Relaxed structures from a DFT study of Au on Al's site at the Sb core of the 30° Shockley partial in AlSb (F-43m)

They can include metastable forms and reference structures, such as a clean host or a free molecule. Learned potentials proposed many of the starting structures, and made any amorphous part.

The defect in the dipole's cell (Al287AuSb288), relaxed in r2SCAN:
576
Lattice="23.3494 -21.4254 1.0394 22.1577 21.4254 -0.9375 0 0 17.4789" pbc="T T T"
Sb 13.609 10.235 -0.417
Al 16.15 11.121 -0.273
Al 31.289 11.135 -0.321
Sb 18.71 6.659 -0.229
Sb 26.306 6.668 -0.181
Al 21.243 7.549 -0.186
Al 28.821 7.553 -0.236
Sb 21.224 10.226 -0.195
Sb 28.786 10.225 -0.236
Al 23.75 11.118 -0.185
Sb 16.183 13.804 -0.24
Al 18.723 14.693 -0.157
Al 26.276 14.691 -0.17
Al 26.381 3.995 -0.124
Sb 23.758 13.795 -0.143
Sb 18.794 17.37 -0.061
Sb 26.307 17.367 -0.082
Al 24.003 0.434 0.033
Al 21.332 18.28 -0.031
Sb 14.063 -0.664 0.133
Al 29.273 -3.117 0.248
Sb 34.467 -3.91 0.411
Al 14.172 -3.296 0.362
Al 11.674 -6.875 0.518
Al 34.446 -6.614 0.516
Sb 11.7 -4.248 0.544
Sb 9.129 -7.636 0.659
Al 6.652 -3.138 0.799
Al 37.028 -3.066 0.909
Sb 6.698 -0.447 0.968
Al 4.244 0.489 1.059
Sb 44.901 -0.464 1.172
Al 42.401 0.446 1.237
Sb 4.596 3.147 1.321
Sb 37.196 -0.406 1.369
Al 7.158 4.025 1.396
Sb 7.231 6.7 1.487
Al 37.576 4.08 1.619
Sb 37.617 6.742 1.662
Al 9.792 7.53 1.671
Al 12.344 11.163 1.745
Sb 12.424 3.025 1.768
Sb 35.07 3.259 1.81
Sb 14.9 6.661 1.843
Al 32.583 7.617 1.809
Sb 32.564 10.278 1.84
Al 14.943 3.978 1.916
Sb 30.09 6.678 1.94
Al 17.435 7.554 1.943
Sb 17.426 10.234 1.925
Sb 20.051 3.104 2.042
Al 30.156 4.002 2.003
Sb 22.515 6.663 2.007
Al 25.038 7.55 2.003
Sb 25.007 10.224 1.996
Al 19.959 11.122 1.987
Al 27.525 11.109 1.958
Sb 19.979 13.8 2.03
Sb 27.517 13.78 1.998
Sb 10.408 -0.689 2.144
Sb 32.744 -0.452 2.116
Sb 27.65 3.107 2.064
Al 22.58 3.99 2.066
Al 22.507 14.695 2.053
Sb 22.563 17.372 2.148
Al 25.086 18.282 2.13
Sb 17.678 -0.466 2.246
Sb 25.303 -0.46 2.212
Al 12.813 0.397 2.245
Al 20.201 0.436 2.213
Al 27.814 0.435 2.175
Sb 20.397 -18.299 2.399
Al 22.916 -17.391 2.36
Sb 22.989 -14.715 2.442
Al 25.516 -13.822 2.449
Al 22.992 -6.689 2.447
Sb 22.932 -4.017 2.373
Al 17.881 -3.135 2.406
Al 25.453 -3.129 2.375
Al 17.97 -13.808 2.511
Sb 17.976 -11.138 2.542
Sb 25.545 -11.145 2.479
Al 20.493 -10.251 2.487
Al 28.077 -10.257 2.522
Sb 20.473 -7.579 2.47
Sb 28.073 -7.58 2.494
Sb 30.567 -4.01 2.474
Al 33.094 -3.076 2.528
Al 15.43 -6.749 2.581
Al 30.607 -6.687 2.573
Sb 15.404 -4.087 2.565
Al 35.057 0.72 2.619
Sb 33.168 -11.193 2.671
Al 12.932 -10.292 2.687
Sb 12.918 -7.631 2.728
Sb 35.718 -7.562 2.731
Al 10.402 -3.312 2.674
Al 7.868 -6.762 2.86
Sb 7.881 -4.1 2.932
Al 38.267 -6.706 2.974
Sb 38.327 -4.026 3.068
Al 8.131 0.466 3.059
Al 40.89 -3.146 3.171
Sb 3.079 -0.461 3.253
Al 0.586 0.457 3.309
Sb 41.152 -0.476 3.402
Al 38.655 0.399 3.506
Sb 8.487 3.094 3.558
Sb 38.799 3.101 3.754
Al 11.079 3.89 3.895
Sb 11.074 6.599 3.888
Al 36.364 7.609 3.869
Al 33.866 4.179 4.007
Sb 33.825 6.818 4.001
Al 13.606 7.544 4.005
Sb 13.611 10.241 3.956
Al 31.306 11.136 4.047
Sb 16.245 3.104 4.147
Sb 18.717 6.67 4.144
Al 28.828 7.565 4.129
Sb 28.794 10.237 4.132
Al 16.151 11.131 4.099
Sb 16.175 13.815 4.135
Sb 31.424 3.107 4.175
Al 18.78 3.994 4.215
Al 26.379 3.995 4.241
Sb 26.313 6.669 4.185
Al 21.248 7.556 4.187
Sb 21.228 10.232 4.174
Al 23.754 11.122 4.186
Sb 23.766 13.8 4.227
Al 18.716 14.696 4.218
Al 26.287 14.695 4.2
Al 31.523 0.411 4.325
Sb 23.864 3.107 4.26
Sb 18.775 17.373 4.321
Sb 26.341 17.375 4.285
Al 21.311 18.279 4.346
Sb 21.516 -0.456 4.39
Sb 29.023 -0.46 4.403
Al 16.407 0.441 4.428
Al 24.026 0.437 4.378
Sb 24.158 -18.29 4.54
Al 21.663 -3.126 4.548
Al 19.141 -17.4 4.6
Al 26.692 -17.382 4.553
Sb 26.777 -14.706 4.637
Al 21.728 -13.824 4.636
Sb 24.259 -7.58 4.64
Sb 19.156 -4.023 4.588
Sb 26.733 -4.022 4.582
Al 29.258 -3.122 4.623
Sb 13.89 -0.481 4.572
Sb 19.21 -14.72 4.68
Al 29.315 -13.817 4.701
Sb 21.749 -11.147 4.669
Sb 29.357 -11.136 4.72
Al 16.723 -10.27 4.747
Al 24.273 -10.255 4.661
Sb 16.706 -7.606 4.75
Al 19.211 -6.696 4.657
Al 26.788 -6.695 4.664
Al 14.103 -3.149 4.707
Sb 14.212 -11.161 4.84
Al 31.902 -10.257 4.831
Sb 31.919 -7.56 4.779
Sb 34.486 -3.908 4.775
Al 11.63 -6.708 4.904
Al 34.454 -6.615 4.88
Sb 11.599 -4.015 4.938
Sb 9.13 -7.621 5.028
Al 6.708 -3.159 5.161
Al 35.117 0.719 5.235
Al 37.07 -3.1 5.257
Sb 6.957 -0.475 5.286
Al 4.434 0.458 5.397
Sb 44.821 -0.464 5.57
Al 42.323 0.447 5.644
Sb 37.431 -0.474 5.718
Sb 4.632 3.132 5.678
Al 7.187 4.012 5.739
Sb 7.244 6.693 5.843
Al 37.603 4.083 5.96
Sb 37.625 6.745 6.034
Al 9.795 7.545 6.036
Sb 35.113 3.236 6.136
Al 12.345 11.173 6.114
Sb 12.394 3.042 6.183
Sb 14.896 6.661 6.221
Al 32.577 7.63 6.213
Sb 32.564 10.288 6.225
Al 14.94 3.976 6.302
Al 30.145 4.008 6.339
Sb 30.085 6.684 6.309
Al 17.436 7.555 6.315
Sb 17.426 10.235 6.293
Al 27.531 11.111 6.329
Sb 20.079 3.114 6.416
Sb 27.64 3.109 6.432
Al 22.6 3.999 6.438
Sb 22.527 6.671 6.376
Al 25.048 7.555 6.37
Sb 25.012 10.228 6.366
Al 19.962 11.122 6.356
Sb 19.984 13.799 6.396
Sb 27.519 13.781 6.373
Al 22.511 14.695 6.419
Sb 32.961 -0.392 6.469
Sb 22.571 17.372 6.508
Al 25.094 18.286 6.486
Sb 17.767 -0.459 6.573
Sb 25.27 -0.461 6.591
Al 20.264 0.446 6.562
Al 27.77 0.436 6.571
Al 22.9 -17.389 6.733
Sb 22.929 -4.017 6.747
Al 25.448 -3.129 6.747
Sb 20.379 -18.298 6.772
Sb 22.983 -14.713 6.813
Al 25.509 -13.812 6.819
Sb 25.546 -11.136 6.848
Sb 20.471 -7.578 6.846
Al 22.99 -6.69 6.82
Sb 30.592 -3.987 6.836
Al 17.884 -3.129 6.761
Al 12.674 0.432 6.814
Al 17.976 -13.806 6.883
Sb 17.979 -11.136 6.927
Al 20.494 -10.25 6.861
Al 28.079 -10.246 6.893
Sb 28.083 -7.567 6.862
Al 15.429 -6.712 6.926
Al 30.62 -6.67 6.936
Sb 15.385 -4.038 6.872
Al 33.125 -3.042 6.884
Sb 33.168 -11.182 7.039
Al 12.935 -10.294 7.027
Sb 12.928 -7.633 7.032
Sb 35.714 -7.555 7.104
Al 7.872 -6.764 7.237
Al 10.38 -3.271 7.232
Sb 7.87 -4.103 7.336
Al 38.262 -6.698 7.356
Sb 38.309 -4.016 7.467
Sb 3.121 -0.454 7.549
Al 40.87 -3.135 7.556
Al 0.624 0.458 7.627
Al 8.008 0.489 7.584
Sb 10.382 -0.65 7.841
Sb 41.059 -0.458 7.827
Sb 8.456 3.123 7.945
Al 38.553 0.473 7.967
Sb 38.783 3.148 8.139
Al 36.361 7.62 8.238
Al 11.052 3.933 8.286
Sb 11.062 6.632 8.262
Sb 13.612 10.252 8.325
Al 33.865 4.06 8.35
Sb 33.851 6.733 8.361
Al 13.603 7.558 8.377
Al 31.295 11.146 8.421
Sb 16.278 3.118 8.516
Sb 31.388 3.137 8.533
Sb 18.731 6.686 8.514
Al 28.825 7.558 8.504
Sb 21.232 10.239 8.545
Sb 28.792 10.23 8.504
Al 16.156 11.132 8.467
Sb 16.186 13.813 8.501
Al 31.606 0.473 8.612
Sb 23.872 3.108 8.637
Al 18.802 4.014 8.582
Al 26.386 4 8.615
Sb 26.31 6.672 8.558
Al 21.261 7.565 8.556
Al 23.757 11.125 8.555
Sb 23.76 13.8 8.598
Al 18.726 14.698 8.583
Al 26.279 14.692 8.57
Sb 29.097 -0.449 8.737
Sb 18.796 17.374 8.68
Sb 26.307 17.367 8.658
Al 21.335 18.282 8.712
Sb 21.511 -0.453 8.774
Al 24.016 0.437 8.764
Al 16.581 0.463 8.762
Sb 24.167 -18.289 8.897
Al 26.7 -17.383 8.903
Sb 26.744 -4.011 8.948
Al 21.654 -3.123 8.918
Sb 14.126 -0.473 8.897
Al 19.143 -17.398 8.98
Sb 26.779 -14.707 8.995
Al 21.729 -13.822 9.008
Sb 21.756 -11.145 9.038
Al 24.278 -10.252 9.032
Sb 24.268 -7.576 9.009
Al 19.199 -6.69 9.028
Al 26.795 -6.686 9.032
Sb 19.142 -4.018 8.956
Al 29.273 -3.115 8.985
Sb 19.212 -14.72 9.053
Al 29.319 -13.825 9.059
Sb 29.357 -11.141 9.085
Al 16.705 -10.247 9.116
Sb 16.68 -7.57 9.117
Sb 31.913 -7.554 9.148
Al 14.149 -3.155 9.07
Sb 14.189 -11.133 9.216
Al 31.897 -10.248 9.196
Sb 34.467 -3.908 9.15
Al 11.689 -6.856 9.263
Al 34.447 -6.612 9.254
Sb 11.72 -4.226 9.286
Sb 9.14 -7.624 9.399
Al 6.652 -3.145 9.535
Al 37.029 -3.066 9.649
Sb 6.708 -0.453 9.7
Al 4.256 0.488 9.797
Sb 44.903 -0.463 9.917
Al 42.402 0.444 9.979
Sb 37.195 -0.406 10.109
Sb 4.596 3.148 10.052
Al 7.157 4.025 10.116
Sb 7.229 6.704 10.218
Al 37.577 4.079 10.359
Sb 37.618 6.741 10.402
Al 9.778 7.57 10.404
Sb 12.433 3.097 10.523
Al 12.344 11.174 10.486
Sb 35.07 3.259 10.55
Sb 14.912 6.688 10.585
Al 32.586 7.628 10.551
Sb 32.57 10.291 10.583
Al 14.968 4.011 10.661
Al 30.159 4.007 10.743
Sb 22.529 6.677 10.749
Sb 30.094 6.685 10.681
Al 17.449 7.572 10.684
Al 25.05 7.562 10.744
Sb 17.432 10.249 10.666
Sb 25.017 10.235 10.737
Al 19.967 11.132 10.728
Al 27.535 11.122 10.698
Sb 27.53 13.794 10.738
Sb 10.464 -0.644 10.772
Sb 20.081 3.12 10.79
Sb 27.653 3.111 10.804
Al 22.602 4.004 10.81
Sb 19.984 13.808 10.771
Al 22.513 14.701 10.794
Sb 32.741 -0.451 10.856
Al 27.816 0.438 10.915
Sb 22.571 17.377 10.891
Al 25.096 18.286 10.872
Sb 17.785 -0.454 10.977
Sb 25.306 -0.456 10.95
Al 12.852 0.491 11.033
Al 20.276 0.453 10.957
Sb 20.398 -18.3 11.139
Al 22.916 -17.391 11.099
Sb 22.936 -4.015 11.11
Al 17.891 -3.124 11.142
Al 25.456 -3.126 11.114
Sb 22.99 -14.715 11.182
Al 17.971 -13.808 11.25
Al 25.516 -13.821 11.187
Sb 25.546 -11.144 11.218
Al 20.496 -10.25 11.226
Sb 20.476 -7.578 11.207
Sb 28.073 -7.577 11.232
Al 22.995 -6.688 11.186
Sb 30.567 -4.009 11.213
Sb 17.979 -11.138 11.279
Al 28.077 -10.254 11.26
Al 15.42 -6.68 11.315
Al 30.607 -6.686 11.311
Sb 15.378 -3.992 11.282
Al 33.093 -3.075 11.266
Sb 33.161 -11.163 11.407
Al 12.936 -10.271 11.432
Al 10.414 -3.256 11.397
Al 35.055 0.719 11.358
Sb 12.922 -7.603 11.479
Sb 35.718 -7.554 11.472
Al 7.882 -6.742 11.599
Al 38.269 -6.702 11.715
Sb 7.9 -4.077 11.67
Sb 38.328 -4.023 11.809
Al 8.176 0.469 11.764
Al 40.891 -3.145 11.912
Sb 3.094 -0.457 11.994
Sb 41.152 -0.476 12.144
Al 0.596 0.457 12.051
Al 38.654 0.399 12.246
Sb 8.473 3.105 12.278
Sb 38.8 3.1 12.493
Al 11.034 3.961 12.609
Sb 11.059 6.654 12.614
Al 36.365 7.613 12.607
Al 33.867 4.18 12.746
Sb 33.827 6.82 12.74
Al 13.603 7.553 12.744
Sb 13.612 10.249 12.697
Al 16.151 11.134 12.84
Al 31.315 11.159 12.789
Sb 16.268 3.124 12.883
Sb 31.424 3.108 12.914
Sb 18.727 6.684 12.885
Sb 26.321 6.678 12.926
Al 21.258 7.567 12.928
Al 28.835 7.576 12.87
Sb 21.234 10.241 12.915
Sb 28.804 10.252 12.872
Al 23.761 11.131 12.926
Sb 16.176 13.818 12.876
Al 26.298 14.706 12.94
Sb 23.874 3.111 13.006
Al 18.799 4.014 12.956
Al 26.387 4.002 12.983
Sb 23.775 13.808 12.967
Al 18.717 14.697 12.959
Sb 26.36 17.386 13.027
Sb 21.544 -0.453 13.146
Sb 29.021 -0.459 13.145
Al 24.046 0.441 13.128
Al 31.521 0.412 13.066
Al 16.511 0.466 13.125
Sb 18.777 17.374 13.062
Al 21.313 18.28 13.086
Sb 24.16 -18.289 13.278
Al 19.143 -17.401 13.34
Al 26.694 -17.382 13.288
Sb 19.161 -4.023 13.323
Sb 26.733 -4.021 13.322
Al 21.669 -3.125 13.286
Sb 14.001 -0.362 13.338
Sb 19.212 -14.721 13.417
Sb 26.777 -14.706 13.375
Al 21.729 -13.824 13.375
Al 29.314 -13.814 13.435
Sb 21.751 -11.146 13.407
Al 24.275 -10.255 13.4
Sb 24.261 -7.579 13.38
Al 19.216 -6.695 13.394
Al 26.789 -6.694 13.405
Al 29.259 -3.121 13.364
Sb 29.357 -11.133 13.458
Al 16.722 -10.259 13.475
Sb 16.705 -7.59 13.465
Sb 31.917 -7.553 13.521
Sb 34.486 -3.906 13.515
Al 14.117 -3.061 13.472
Sb 14.214 -11.156 13.578
Al 31.899 -10.248 13.574
Al 11.637 -6.646 13.648
Al 34.453 -6.612 13.622
Sb 11.61 -3.932 13.68
Sb 9.145 -7.591 13.77
Al 6.729 -3.138 13.904
Al 37.069 -3.099 13.998
Sb 7.006 -0.457 14.017
Al 35.116 0.718 13.973
Al 4.465 0.459 14.133
Sb 44.823 -0.463 14.308
Al 42.324 0.448 14.383
Sb 4.63 3.134 14.415
Sb 37.43 -0.473 14.458
Al 7.18 4.02 14.468
Sb 7.241 6.699 14.577
Al 37.604 4.082 14.698
Sb 12.284 2.979 14.818
Sb 37.627 6.744 14.77
Al 9.791 7.551 14.782
Sb 35.114 3.235 14.874
Al 12.343 11.173 14.857
Al 14.861 3.901 15.01
Sb 14.865 6.612 14.952
Sb 30.086 6.686 15.049
Al 32.578 7.632 14.951
Sb 17.415 10.215 15.032
Sb 32.565 10.291 14.963
Al 30.147 4.009 15.08
Sb 22.529 6.674 15.117
Al 17.412 7.527 15.052
Al 25.051 7.561 15.11
Sb 25.02 10.237 15.105
Al 19.953 11.11 15.096
Al 27.539 11.127 15.068
Sb 19.98 13.791 15.136
Sb 27.537 13.804 15.113
Sb 32.96 -0.392 15.209
Sb 20.078 3.112 15.158
Sb 27.643 3.109 15.175
Al 22.6 4 15.18
Al 22.509 14.692 15.158
Sb 22.573 17.371 15.247
Al 25.097 18.287 15.224
Sb 17.778 -0.466 15.313
Sb 25.273 -0.461 15.344
Al 20.272 0.445 15.31
Al 27.772 0.436 15.317
Sb 20.382 -18.297 15.512
Al 22.904 -17.389 15.473
Sb 22.93 -4.018 15.488
Al 17.891 -3.137 15.497
Al 25.449 -3.13 15.489
Sb 22.984 -14.713 15.553
Al 17.977 -13.805 15.617
Al 25.511 -13.813 15.559
Sb 25.547 -11.136 15.588
Al 20.495 -10.25 15.599
Al 28.08 -10.248 15.634
Sb 20.472 -7.578 15.584
Sb 28.083 -7.568 15.603
Al 22.991 -6.69 15.56
Sb 15.395 -4.056 15.596
Sb 30.592 -3.987 15.578
Al 33.124 -3.042 15.624
Au 12.66 0.387 15.555
Sb 17.979 -11.135 15.654
Al 15.434 -6.726 15.65
Al 30.619 -6.671 15.681
Sb 33.166 -11.177 15.783
Al 12.934 -10.287 15.761
Sb 12.925 -7.624 15.763
Sb 35.713 -7.555 15.845
Al 7.893 -6.725 15.979
Al 10.427 -3.161 15.99
Al 38.261 -6.698 16.097
Sb 7.913 -4.05 16.084
Sb 38.309 -4.017 16.207
Al 40.869 -3.135 16.295
Sb 3.13 -0.452 16.28
Al 8.009 0.518 16.344
Al 0.63 0.458 16.363
Sb 41.058 -0.458 16.565
Sb 10.41 -0.537 16.742
Al 38.552 0.474 16.706
Sb 8.429 3.145 16.687
Sb 38.783 3.148 16.878
Al 11.044 3.874 16.99
Sb 11.062 6.593 16.991
Al 36.36 7.617 16.973
Al 33.866 4.058 17.088
Sb 33.851 6.73 17.098
Al 13.594 7.535 17.111
Sb 16.221 3.074 17.233
Sb 31.389 3.135 17.272
Al 18.757 3.982 17.31
Al 31.608 0.472 17.353
Sb 23.866 3.104 17.378
Sb 21.492 -0.457 17.53
Sb 29.1 -0.45 17.48
Al 16.488 0.414 17.457
Sb 24.17 -18.29 17.638
Al 26.705 -17.384 17.646
Al 19.143 -17.395 17.718
Sb 26.781 -14.708 17.736
Al 21.729 -13.822 17.748
Sb 24.267 -7.577 17.749
Sb 19.14 -4.021 17.698
Sb 26.744 -4.014 17.689
Al 21.651 -3.127 17.659
Sb 19.211 -14.717 17.79
Al 29.322 -13.829 17.801
Sb 21.754 -11.145 17.778
Sb 29.358 -11.145 17.827
Al 16.709 -10.26 17.847
Al 24.277 -10.253 17.772
Sb 16.684 -7.588 17.844
Al 19.199 -6.695 17.768
Al 26.795 -6.689 17.773
Sb 14.19 -11.137 17.946
Al 31.899 -10.256 17.945
Sb 31.913 -7.56 17.892
